DFT results

Task: estimate the PBE0-D3(BJ) result for the gas-phase reaction Rh(iPr-amd)(cod) + NH3 → Rh(NH2)(cod) + HiPr-amd (cod: 1,5-cyclooctadiene, iPr-amd: N,N'-diisopropylacetamidinato) (remark: not checked against measurements).
Answer: ΔrH(298 K) 133.3 kJ mol⁻¹ and reaction entropy at a temperature of 298 K and a pressure of 1 bar 63 J/(mol K)

Task: estimate the PBE0-D3(BJ)//ωB97X-D3(BJ) result for gaseous HfMeF2 (name: difluoro(methyl)hafnium) (remark: not checked against measurements).
Answer: first vertical ionization energy 7.77 eV, adiabatic ionization potential 7.28 eV, EA_vert 0.79 eV, electron affinity (adiabatic) 0.82 eV and vertical detachment energy of the anion 0.89 eV

Task: estimate the r2SCAN-D4/SMD//B3LYP-D4 with no outer waters result for the aqueous conversion of [Ru(C2H3O3)(H2O)4]²⁺ (octahedral, doublet, ligand bound by 1 alcohol OH and 1 carboxyl O, protonated at coordinated alcohol O) to [Ru(C2H3O3)(H2O)5]²⁺ (octahedral, doublet, ligand bound by 1 alcohol O, protonated at carboxyl O) (balanced by liquid water; ligand, in any protonation state: glycolate) (remark: not checked against measurements).
Answer: standard Gibbs energy change at 25 °C 9.5 kJ mol⁻¹

Task: estimate the DFT-r2SCAN result for an O atom (neighbours Ga at 1.97 Å (which has 5 O), Zn at 2.12 Å (5 O), In at 2.19 Å (5 O), In at 2.23 Å (6 O)) in amorphous In-Ga-Zn oxide (In:Ga:Zn = 4:1:1) (defect-free, quenched sample 4) (remark: not checked against measurements; a learned potential made the glass).
Answer: ΔEB(O 1s, initial state) with respect to the pristine-film O average 0.17 eV

Task: estimate the HSE06 ΔSCF on r2SCAN+rVV10 geometries result for an I atom (in HfI2; bonded to Hf; one of 2 alike) of the adsorbed product of the step O-H* + O-HfI3* → (O)2HfI2* + HI (earlier: HfI4 binds at O-H and loses I as HI) on amorphous SiO2 with 4.1 OH per nm² (coverage 0.69 per nm²) (remark: not checked against measurements; one small patch, and a learned potential made the glass; the surface is metastable, as it has a lower form; the product may have lower forms).
Answer: I 3d5/2 BE shift (reference: I attached to Hf in HfI4 vapor) -0.45 eV

Task: estimate the DFT-r2SCAN result for an O atom (bonded to 2 In and 2 Ga at 1.86 to 2.36 Å) in amorphous In-Ga oxide (In:Ga = 1:5) (defect-free, quenched sample 1) (remark: such values missed their lab check; a learned potential made the glass).
Answer: ¹⁷O quadrupolar coupling constant C_Q -3.20 MHz and electric-field-gradient (EFG) asymmetry η 0.54

Q: What does r2SCAN+rVV10 give for cation-deficient wurtzite Al0.75Sc0.25N with 2.08% of cation sites vacant to compensate O on 6.25% of anion sites (stress-free, one quasi-random Al35Sc12N45O3 cell, lowest unconstrained path found for polarization reversal in 48 formula units)?
A: The cell volume per cation at the saddle point is 22.70 Å³, the c/a (TS) is 1.543 and the computed VBM–CBM gap (at the transition state) is 3.5 eV.

Q: What does r2SCAN+rVV10 give for the H2S adsorption complex on clean Pd(111) (coverage 0.95 per nm², intact) (remark: this method missed its lab check)?
A: The Ead (negative values indicate attraction to the surface) is -1.09 eV.

Task: estimate the ωB97M-V//ωB97X-D3(BJ) result for the gas-phase dissociation InH2(NMe2)⁺ → InH(NMe2) + H⁺ (remark: not checked against measurements).
Answer: energy of dissociation at 0 K 9.19 eV

Task: estimate the PBEsol on rescaled r2SCAN geometries result for a free-standing (100) nanofilm (thickness 1.1 nm) of cobalt silicide CoSi [P213] (20 atomic layers, both faces Co/Si-terminated and cut 0.87 Å above the next Co/Si layer, with 5.2 H atoms/nm² adsorbed in an ordered layer on the top face, 300 K, current along the less conductive in-plane <100> axis) (remark: not checked against measurements; functionals differ widely on its moments).
Answer: ballistic conductance divided by width (Gb/W) 3.63 G₀/nm, specific ballistic conductance Gb/A 0.257 ×10¹⁵ S/m², Sharvin conductance per unit area relative to the bulk value 3.39, conductivity relative to bulk at the same constant relaxation time 2.34, relative contribution of the majority spin channel to the total ballistic conductance 40 % and G_bal/G_bal,clean along the same crystal direction 0.761

Q: What does DFT-r2SCAN give for Si3N4 [P63/m] (β-Si3N4-type structure, in shear on (01-10) along [2-1-10], other stresses relaxed) (remark: not checked against measurements; the crystal gives way abruptly)?
A: The γ_eng at τ_peak is 20.1 %.

Task: estimate the scalar-relativistic r2SCAN result for an isolated Ar⁰–K⁰ atom pair (lowest electronic state found, spin-unrestricted).
Answer: number of spin-up minus spin-down electrons with the atoms 2.2 Å apart 1, number of spin-up minus spin-down electrons with the atoms 2.4 Å apart 1, number of spin-up minus spin-down electrons with the atoms 2.6 Å apart 1, number of spin-up minus spin-down electrons with the atoms 2.8 Å apart 1, number of spin-up minus spin-down electrons with the atoms 3 Å apart 1 and number of spin-up minus spin-down electrons with the atoms 3.25 Å apart 1

Task: estimate the B2GP-PLYP-D3(BJ)//ωB97X-D3(BJ) result for the gas-phase ion-pair formation e⁻ + AsH2Et → AsH2⁻ + C2H5⁺ + e⁻ (remark: not checked against measurements).
Answer: thermochemical onset at 0 K 9.47 eV

Q: What does ωB97M-V//ωB97X-D3(BJ) give for the gas-phase ion-pair formation e⁻ + Ru(allyl)I(CO) → RuI(CO)⁻ + allyl⁺ + e⁻ (remark: not checked against measurements)?
A: The thermochemical onset at 0 K is 8.59 eV.

Q: What does DFT-PBEsol give for the lithium rhodium silicide LiRh2Si2 [P4/mbm] (r2SCAN structure)?
A: The (ρ₀λ)_a, constant mean free path is 19.0 ×10⁻¹⁶ Ω m², the ρλ along the c axis at constant λ is 17.4 ×10⁻¹⁶ Ω m² and the ρλ product (constant mean free path, from the direction-averaged conductivity) is 18.4 ×10⁻¹⁶ Ω m².

Q: What does DFT-r2SCAN give for an oxygen self-interstitial paired with a carbon atom occupying an aluminum lattice site in alpha-Al2O3 [R-3c] (charge -1, C1 symmetry, local vibrational mode: the highest of 3, shared by the defect's O and C) (remark: its lab check passed, but had no case like this)?
A: The harmonic frequency is 2011 cm-1, the harmonic wavenumber ν̃ with the defect's carbon-12 atom replaced by carbon-13 is 1963 cm-1 and the harmonic wavenumber after ¹⁶O → ¹⁸O isotopic substitution of the defect's oxygen is 1967 cm-1.

Task: estimate the DFT-r2SCAN result for a stack of amorphous SiO2 between TaN(001) electrodes with 4.0 more O per nm² (interface 1) (remark: one small model of the interface; the same calculation in HSE06 failed its lab check).
Answer: conduction band offset between the metal Fermi level and the oxide, E_CBM − EF 3.01 eV

Q: What does transition-state theory on rev-vdW-DF2//r2SCAN+rVV10 give for the reaction N-H* + MoCp2H2 → N-MoH(C5H5)2* + H2 (MoCp2H2 = bis(cyclopentadienyl)dihydridomolybdenum) on NH2/NH3-terminated AlN(0001), with NH2 on 3/4 and NH3 on 1/4 of the topmost Al atoms (1.00 nm² cell, gas at 10 Pa) (remark: this method missed its lab check on sticking probabilities; a higher saddle may lie on the way; an upper limit; other bonds change too; the polar slab has an unscreened field; with estimated vibrations)?
A: The log10(r_net / s⁻¹) per site at 150 °C, competing reactions neglected is -35.5, the log10(r_net / s⁻¹) per site at 250 °C, competing reactions neglected is -28.8, the log10(r_net / s⁻¹) per site at 350 °C, competing reactions neglected is -24.3 and the log10(r_net / s⁻¹) per site at 450 °C, competing reactions neglected is -20.9.

Q: What does RPBE give for Co substituting for Cu at the (112)[1-10] symmetric tilt grain boundary in θ-CuAl2 (one solute atom per 0.83 nm²) (remark: not checked against measurements; the fracture surfaces are metastable)?
A: The Rice-Wang strengthening energy per solute atom (positive = strengthening, negative = embrittling), solute left at its as-cleaved site is 0.72 eV.

Task: estimate the B2GP-PLYP-D3(BJ)//ωB97X-D3(BJ) result for the gas-phase dipolar dissociation La(SiH3)3 + e⁻ → La(SiH3)2⁺ (rearranged) + SiH3⁻ + e⁻ (remark: not checked against measurements).
Answer: thermochemical onset at 0 K 6.34 eV

Q: What does DFT-HSE06 give for Ga on Hf's site in HfSiO4 [I41/amd] (remark: a charge may not be stable; the host's gap may be too narrow; not checked against measurements)?
A: The trap level Et − Ev (1-/2-) is 6.32 eV, the trap depth Ec − Et (1-/2-) is 0.90 eV, the trap level Et − Ev (2-/3-) is 6.36 eV and the trap depth Ec − Et (2-/3-) is 0.86 eV.

Q: What does ωB97M-V//ωB97X-D3(BJ) give for the gas-phase dissociative electron attachment e⁻ + AlMe2(dmp) → AlMe(dmp)⁻ + CH3 (dmp: 3-dimethylaminopropyl) (remark: not checked against measurements)?
A: The thermochemical onset at 0 K is 3.50 eV.

Task: estimate the rev-vdW-DF2 result for the Langmuir–Hinshelwood step H2O* + Cl* → HCl* + OH* on the Ni-terminated (100) face of δ-Ni2Si (lattice parameters b < a < c).
Answer: O–H distance in the transition state, breaking bond 1.40 Å, H-Cl bond length in the transition state (forming bond) 1.46 Å, absolute value of the transition-state imaginary frequency, frozen slab 307 cm-1, net atomic Bader charges summed over the adsorbate in the transition state -0.67 e and zero-point energy correction to the forward activation energy -0.13 eV

Task: estimate the DFT-r2SCAN result for an O atom (bonded to 3 In and 1 Ga at 1.88 to 2.38 Å) in amorphous 3:1:1 indium-gallium-zinc oxide (defect-free, quenched sample 4) (remark: such values missed their lab check; a learned potential made the glass).
Answer: ¹⁷O quadrupolar coupling constant C_Q -3.35 MHz and electric-field-gradient (EFG) asymmetry η 0.70